Computed values

Within HSE06 with spin–orbit coupling, holes in Cd3O2Cl2 (space group P21/c) is found to have a Seebeck coefficient at 300 K (doping 1e+18 per cm³) of 626 μV/K, a Seebeck coefficient at 300 K (doping 1e+19 per cm³) of 428 μV/K, a Seebeck coefficient at 300 K (doping 1e+20 per cm³) of 238 μV/K and a Seebeck coefficient at 300 K (doping 1e+21 per cm³) of 89 μV/K.
Within HSE06 with spin–orbit coupling, holes in CaPdTeO6 (space group P-31c) (remark: The holes are so heavy that they may hop rather than move in bands, which the calculation assumes) is found to have a Seebeck coefficient at 300 K (doping 1e+18 per cm³) of 751 μV/K, a Seebeck coefficient at 300 K (doping 1e+19 per cm³) of 553 μV/K, a Seebeck coefficient at 300 K (doping 1e+20 per cm³) of 356 μV/K and a Seebeck coefficient at 300 K (doping 1e+21 per cm³) of 169 μV/K.
Within HSE06 with spin–orbit coupling, electrons in CdSiN2 (space group Pna21) is found to have a Seebeck coefficient at 300 K (doping 1e+18 per cm³) of -356 μV/K, a Seebeck coefficient at 300 K (doping 1e+19 per cm³) of -171 μV/K and a Seebeck coefficient at 300 K (doping 1e+20 per cm³) of -49 μV/K.
Electrons in La3WN5 (space group I4/mcm) was studied in r2SCAN with spin–orbit coupling (remark: The undoped crystal's own electrons and holes change the coefficient by 10 μV/K or more up to 10¹⁹ per cm³ at 900 K, and the second set's often at heavier doping and lower temperature too. Those values hang on the gap, and on giving electrons and holes the same relaxation time. r2SCAN usually makes a gap too narrow. HSE06 gives these bands a gap of 1.57 eV), where its Seebeck coefficient at 300 K (doping 1e+18 per cm³) equals -645 μV/K, its Seebeck coefficient at 300 K (doping 1e+19 per cm³) equals -447 μV/K, its Seebeck coefficient at 300 K (doping 1e+20 per cm³) equals -257 μV/K and its Seebeck coefficient at 300 K (doping 1e+21 per cm³) equals -98 μV/K.
Free carriers (electrons) in NH₄Ge₃O₄(BO₄) (space group No. 2) was studied in HSE06 with spin–orbit coupling, where its Seebeck coefficient at 300 K (doping 1e+18 per cm³) equals -403 μV/K, its Seebeck coefficient at 300 K (doping 1e+19 per cm³) equals -212 μV/K and its Seebeck coefficient at 300 K (doping 1e+20 per cm³) equals -68 μV/K.
Holes in rutile PtO₂ (space group No. 136) was studied in HSE06 with spin–orbit coupling, where its Seebeck coefficient at 300 K (doping 1e+18 per cm³) equals 523 μV/K, its Seebeck coefficient at 300 K (doping 1e+19 per cm³) equals 327 μV/K, its Seebeck coefficient at 300 K (doping 1e+20 per cm³) equals 146 μV/K and its Seebeck coefficient at 300 K (doping 1e+21 per cm³) equals 53 μV/K.
Within r2SCAN with spin–orbit coupling, free carriers (electrons) in Sn₆SiO₈ (space group No. 186) is found to have a Seebeck coefficient at 300 K (doping 1e+18 per cm³) of -499 μV/K, a Seebeck coefficient at 300 K (doping 1e+19 per cm³) of -304 μV/K, a Seebeck coefficient at 300 K (doping 1e+20 per cm³) of -138 μV/K and a Seebeck coefficient at 300 K (doping 1e+21 per cm³) of -28 μV/K.
Free carriers (electrons) in Cu₂O₃ (space group No. 43) was studied in HSE06 with spin–orbit coupling, where its Seebeck coefficient at 300 K (doping 1e+18 per cm³) equals -593 μV/K, its Seebeck coefficient at 300 K (doping 1e+19 per cm³) equals -397 μV/K, its Seebeck coefficient at 300 K (doping 1e+20 per cm³) equals -213 μV/K and its Seebeck coefficient at 300 K (doping 1e+21 per cm³) equals -63 μV/K.
Within HSE06 with spin–orbit coupling, holes in InGaSnF6 (space group P3m1) is found to have a Seebeck coefficient at 300 K (doping 1e+18 per cm³) of 731 μV/K, a Seebeck coefficient at 300 K (doping 1e+19 per cm³) of 533 μV/K, a Seebeck coefficient at 300 K (doping 1e+20 per cm³) of 336 μV/K and a Seebeck coefficient at 300 K (doping 1e+21 per cm³) of 148 μV/K.
Within r2SCAN with spin–orbit coupling, electrons in elpasolite K2NaScF6 (space group Fm-3m) (remark: The electrons are so heavy that they may hop rather than move in bands, which the calculation assumes) is found to have a Seebeck coefficient at 300 K (doping 1e+18 per cm³) of -863 μV/K, a Seebeck coefficient at 300 K (doping 1e+19 per cm³) of -665 μV/K, a Seebeck coefficient at 300 K (doping 1e+20 per cm³) of -467 μV/K and a Seebeck coefficient at 300 K (doping 1e+21 per cm³) of -271 μV/K.
Holes in CH4N3Rb (space group Pnma) was studied in HSE06 with spin–orbit coupling, where its Seebeck coefficient at 300 K (doping 1e+18 per cm³) equals 616 μV/K, its Seebeck coefficient at 300 K (doping 1e+19 per cm³) equals 418 μV/K, its Seebeck coefficient at 300 K (doping 1e+20 per cm³) equals 226 μV/K and its Seebeck coefficient at 300 K (doping 1e+21 per cm³) equals 80 μV/K.
Free carriers (electrons) in proustite (Ag₃AsS₃) was studied in r2SCAN with spin–orbit coupling, where its Seebeck coefficient at 300 K (doping 1e+18 per cm³) equals -524 μV/K, its Seebeck coefficient at 300 K (doping 1e+19 per cm³) equals -330 μV/K, its Seebeck coefficient at 300 K (doping 1e+20 per cm³) equals -161 μV/K and its Seebeck coefficient at 300 K (doping 1e+21 per cm³) equals -57 μV/K.
Within r2SCAN with spin–orbit coupling, holes in Hf₃SnO₈ (space group No. 3) is found to have a Seebeck coefficient at 300 K (doping 1e+18 per cm³) of 734 μV/K, a Seebeck coefficient at 300 K (doping 1e+19 per cm³) of 536 μV/K, a Seebeck coefficient at 300 K (doping 1e+20 per cm³) of 340 μV/K and a Seebeck coefficient at 300 K (doping 1e+21 per cm³) of 161 μV/K.
Within r2SCAN with spin–orbit coupling, holes in In₂O₃ (space group No. 61) (remark: The holes are so heavy that they may hop rather than move in bands, which the calculation assumes) is found to have a Seebeck coefficient at 300 K (doping 1e+18 per cm³) of 834 μV/K, a Seebeck coefficient at 300 K (doping 1e+19 per cm³) of 636 μV/K, a Seebeck coefficient at 300 K (doping 1e+20 per cm³) of 438 μV/K and a Seebeck coefficient at 300 K (doping 1e+21 per cm³) of 239 μV/K.
Holes in AuPO₄ (space group No. 15) was studied in HSE06 with spin–orbit coupling, where its Seebeck coefficient at 300 K (doping 1e+18 per cm³) equals 766 μV/K, its Seebeck coefficient at 300 K (doping 1e+19 per cm³) equals 568 μV/K, its Seebeck coefficient at 300 K (doping 1e+20 per cm³) equals 371 μV/K and its Seebeck coefficient at 300 K (doping 1e+21 per cm³) equals 179 μV/K.
Free carriers (electrons) in InAlN₂ (space group No. 33) was studied in HSE06 with spin–orbit coupling, where its Seebeck coefficient at 300 K (doping 1e+18 per cm³) equals -307 μV/K, its Seebeck coefficient at 300 K (doping 1e+19 per cm³) equals -131 μV/K and its Seebeck coefficient at 300 K (doping 1e+20 per cm³) equals -35 μV/K.
Holes in Ruddlesden-Popper Sr2TiO4 (space group I4/mmm) was studied in r2SCAN with spin–orbit coupling, where its Seebeck coefficient at 300 K (doping 1e+18 per cm³) equals 661 μV/K, its Seebeck coefficient at 300 K (doping 1e+19 per cm³) equals 464 μV/K, its Seebeck coefficient at 300 K (doping 1e+20 per cm³) equals 272 μV/K and its Seebeck coefficient at 300 K (doping 1e+21 per cm³) equals 125 μV/K.
Within r2SCAN with spin–orbit coupling, holes in Pd(AsF₆)₂ (space group No. 2) (remark: The undoped crystal's own electrons and holes change the coefficient by 10 μV/K or more up to 10¹⁹ per cm³ at 600 K and up to 10²⁰ at 900 K, and the second set's often at heavier doping and lower temperature too. Those values, of which some even have their sign reversed, hang on the gap, and on giving electrons and holes the same relaxation time. r2SCAN usually makes a gap too narrow. HSE06 gives these bands a gap of 2.97 eV; The holes are so heavy that they may hop rather than move in bands, which the calculation assumes) is found to have a Seebeck coefficient at 300 K (doping 1e+18 per cm³) of 799 μV/K, a Seebeck coefficient at 300 K (doping 1e+19 per cm³) of 600 μV/K, a Seebeck coefficient at 300 K (doping 1e+20 per cm³) of 401 μV/K and a Seebeck coefficient at 300 K (doping 1e+21 per cm³) of 196 μV/K.
Within HSE06 with spin–orbit coupling, holes in CaAgBi (space group No. 186) is found to have a Seebeck coefficient at 300 K (doping 1e+18 per cm³) of -47 μV/K, a Seebeck coefficient at 300 K (doping 1e+19 per cm³) of -43 μV/K and a Seebeck coefficient at 300 K (doping 1e+20 per cm³) of 24 μV/K.
Within r2SCAN with spin–orbit coupling, free carriers (electrons) in Rb₃NaBe₂F₈ (space group No. 164) is found to have a Seebeck coefficient at 300 K (doping 1e+18 per cm³) of -411 μV/K, a Seebeck coefficient at 300 K (doping 1e+19 per cm³) of -219 μV/K and a Seebeck coefficient at 300 K (doping 1e+20 per cm³) of -71 μV/K.
Holes in ZrBr (space group No. 166) was studied in r2SCAN with spin–orbit coupling (remark: The undoped crystal's own electrons and holes change the coefficient by 10 μV/K or more up to 10²⁰ per cm³ at 300 K, up to 10²⁰ at 600 K and up to 10²⁰ at 900 K, and the second set's often at heavier doping and lower temperature too. Those values, of which some even have their sign reversed, hang on the gap, and on giving electrons and holes the same relaxation time. r2SCAN usually makes a gap too narrow. HSE06 gives these bands a gap of 0.14 eV), where its Seebeck coefficient at 300 K (doping 1e+18 per cm³) equals 9 μV/K, its Seebeck coefficient at 300 K (doping 1e+19 per cm³) equals 16 μV/K, its Seebeck coefficient at 300 K (doping 1e+20 per cm³) equals 60 μV/K and its Seebeck coefficient at 300 K (doping 1e+21 per cm³) equals 15 μV/K.
Within r2SCAN+U with spin–orbit coupling, holes in orthorhombic Li₂NiO₂ is found to have a Seebeck coefficient at 300 K (doping 1e+18 per cm³) of 721 μV/K, a Seebeck coefficient at 300 K (doping 1e+19 per cm³) of 523 μV/K, a Seebeck coefficient at 300 K (doping 1e+20 per cm³) of 328 μV/K and a Seebeck coefficient at 300 K (doping 1e+21 per cm³) of 157 μV/K.
Within r2SCAN with spin–orbit coupling, free carriers (electrons) in ZrNiSn half-Heusler (remark: The undoped crystal's own electrons and holes change the coefficient by 10 μV/K or more up to 10¹⁸ per cm³ at 600 K and up to 10¹⁹ at 900 K, and the second set's often at heavier doping and lower temperature too. Those values hang on the gap, and on giving electrons and holes the same relaxation time. HSE06 gives these bands a gap of 0.58 eV) is found to have a Seebeck coefficient at 300 K (doping 1e+18 per cm³) of -563 μV/K, a Seebeck coefficient at 300 K (doping 1e+19 per cm³) of -366 μV/K, a Seebeck coefficient at 300 K (doping 1e+20 per cm³) of -178 μV/K and a Seebeck coefficient at 300 K (doping 1e+21 per cm³) of -50 μV/K.
Within HSE06 with spin–orbit coupling, holes in CaBi₂O₆ (space group No. 136) is found to have a Seebeck coefficient at 300 K (doping 1e+18 per cm³) of 602 μV/K, a Seebeck coefficient at 300 K (doping 1e+19 per cm³) of 404 μV/K, a Seebeck coefficient at 300 K (doping 1e+20 per cm³) of 213 μV/K and a Seebeck coefficient at 300 K (doping 1e+21 per cm³) of 64 μV/K.
Electrons in Li2Sn(OH)6·2H2O (space group P21/c) was studied in r2SCAN with spin–orbit coupling, where its Seebeck coefficient at 300 K (doping 1e+18 per cm³) equals -409 μV/K, its Seebeck coefficient at 300 K (doping 1e+19 per cm³) equals -218 μV/K and its Seebeck coefficient at 300 K (doping 1e+20 per cm³) equals -71 μV/K.
Holes in orthorhombic SiP₂ (space group No. 55) was studied in HSE06 with spin–orbit coupling, where its Seebeck coefficient at 300 K (doping 1e+18 per cm³) equals 551 μV/K, its Seebeck coefficient at 300 K (doping 1e+19 per cm³) equals 355 μV/K, its Seebeck coefficient at 300 K (doping 1e+20 per cm³) equals 172 μV/K and its Seebeck coefficient at 300 K (doping 1e+21 per cm³) equals 43 μV/K.
Within r2SCAN with spin–orbit coupling, holes in Li₃Ga(BO₃)₂ (space group No. 2) (remark: The holes are so heavy that they may hop rather than move in bands, which the calculation assumes) is found to have a Seebeck coefficient at 300 K (doping 1e+18 per cm³) of 736 μV/K, a Seebeck coefficient at 300 K (doping 1e+19 per cm³) of 538 μV/K, a Seebeck coefficient at 300 K (doping 1e+20 per cm³) of 339 μV/K and a Seebeck coefficient at 300 K (doping 1e+21 per cm³) of 142 μV/K.
Holes in MgHgSe₂ (space group No. 8) was studied in r2SCAN with spin–orbit coupling (remark: The undoped crystal's own electrons and holes change the coefficient by 10 μV/K or more up to 10¹⁸ per cm³ at 900 K, and the second set's often at heavier doping and lower temperature too. Those values hang on the gap, and on giving electrons and holes the same relaxation time. r2SCAN usually makes a gap too narrow. HSE06 gives these bands a gap of 1.43 eV), where its Seebeck coefficient at 300 K (doping 1e+18 per cm³) equals 486 μV/K, its Seebeck coefficient at 300 K (doping 1e+19 per cm³) equals 295 μV/K, its Seebeck coefficient at 300 K (doping 1e+20 per cm³) equals 143 μV/K and its Seebeck coefficient at 300 K (doping 1e+21 per cm³) equals 55 μV/K.
Free carriers (electrons) in CuPt-type InGaAs₂ was studied in r2SCAN with spin–orbit coupling (remark: The undoped crystal's own electrons and holes change the coefficient by 10 μV/K or more up to 10¹⁸ per cm³ at 600 K and up to 10¹⁹ at 900 K, and the second set's often at heavier doping and lower temperature too. Those values hang on the gap, and on giving electrons and holes the same relaxation time. r2SCAN usually makes a gap too narrow. HSE06 gives these bands a gap of 0.38 eV), where its Seebeck coefficient at 300 K (doping 1e+18 per cm³) equals -96 μV/K and its Seebeck coefficient at 300 K (doping 1e+19 per cm³) equals -41 μV/K.
Holes in YPt₂B (space group No. 180) was studied in r2SCAN with spin–orbit coupling (remark: The undoped crystal's own electrons and holes change the coefficient by 10 μV/K or more up to 10²¹ per cm³ at 300 K, up to 10²¹ at 600 K and up to 10²¹ at 900 K, and the second set's often at heavier doping and lower temperature too. Those values, of which some even have their sign reversed, hang on the overlap, and on giving electrons and holes the same relaxation time. r2SCAN can close a real gap. HSE06 gives these bands no gap), where its Seebeck coefficient at 300 K (doping 1e+18 per cm³) equals -9 μV/K, its Seebeck coefficient at 300 K (doping 1e+19 per cm³) equals -8 μV/K, its Seebeck coefficient at 300 K (doping 1e+20 per cm³) equals -6 μV/K and its Seebeck coefficient at 300 K (doping 1e+21 per cm³) equals 13 μV/K.
Within HSE06 with spin–orbit coupling, holes in Sn(PO4)F (space group Pnma) is found to have a Seebeck coefficient at 300 K (doping 1e+18 per cm³) of 762 μV/K, a Seebeck coefficient at 300 K (doping 1e+19 per cm³) of 564 μV/K, a Seebeck coefficient at 300 K (doping 1e+20 per cm³) of 365 μV/K and a Seebeck coefficient at 300 K (doping 1e+21 per cm³) of 165 μV/K.
Free carriers (electrons) in NaBaBi (space group No. 189) was studied in r2SCAN with spin–orbit coupling (remark: The undoped crystal's own electrons and holes change the coefficient by 10 μV/K or more up to 10¹⁸ per cm³ at 900 K, and the second set's often at heavier doping and lower temperature too. Those values hang on the gap, and on giving electrons and holes the same relaxation time. r2SCAN usually makes a gap too narrow. HSE06 gives these bands a gap of 0.47 eV), where its Seebeck coefficient at 300 K (doping 1e+18 per cm³) equals -216 μV/K, its Seebeck coefficient at 300 K (doping 1e+19 per cm³) equals -88 μV/K and its Seebeck coefficient at 300 K (doping 1e+20 per cm³) equals -71 μV/K.